Simulation summary

| Formula | Functional | Remark | Forward barrier on the proposed reaction coordinate, measured from the reactants adsorbed apart from each other [eV] |
|---|---|---|---|
| conversion of H2O* + I* into HI* + OH* on the Si-terminated IrSi(011) slab (bulk cell with b < a < c) | RPBE//rev-vdW-DF2 | a lower minimum lies just before the saddle; probably too high; no saddle, and the path may rise further; the top lies below the separated reactants or products | 0.44 |